Simulation summary

When an ordered substitutional alloy with Te occupying 1/16 of the Si sites in Si [Fd$\bar{3}$m, no. 227] (F$\bar{4}$3m Si$_{15}$Te cell, zero net charge, (111)[11$\bar{2}$] shear deformation with all other strains free to relax) is calculated with DFT-r2SCAN, the distance between the Si-Si neighbours that the load stretches most (at 35% shear strain) is 2.415 Å, the distance between the Si-Si neighbours that the load stretches most (at 38.5% shear strain) is 2.427 Å, the distance between the Si-Si neighbours that the load stretches most (at 42% shear strain) is 2.441 Å and the distance between the Si-Si neighbours that the load stretches most (at 45.5% shear strain) is 2.454 Å.